First-principles data

RuIr3Ga4 (Im-3m); PBEsol; E_f -0.44 eV per atom
Te2As2Se (R-3m); r²SCAN+D3(BJ); E_f -0.05 eV per atom
In4PN2Sb (Pm); r²SCAN; E_f -0.01 eV per atom
Sr2IrPdN2 (Pmmm); MACE-MPA-0 (machine-learned potential); E_f -0.50 eV per atom